First-principles data

- Ba2 Nb1 O4 in I4/mmm: r2SCAN+DMFT at 600 K magnetic-ion share of the DMFT DOS at the gap edge where that share is smaller (0 if gapless or if a wide band sets the gap) 0.00 %